Calculated properties

F3 Sc1 (Pm-3m, cubic), Ti-for-Sc substitution
functional: r2SCAN with HSE06 band edges
ZPL energy for hole capture by the 0 charge state: 5.61 eV
relaxation energy for hole capture in charge state 0: 1.64 eV
average phonon energy for hole capture in charge state 0: 77 meV
lower bound on the HR factor for hole capture at charge 0: 21.3
classical barrier for nonradiative hole capture in charge state 0: 2.42 eV
Eem (radiative h⁺ capture, initial charge 0): 3.98 eV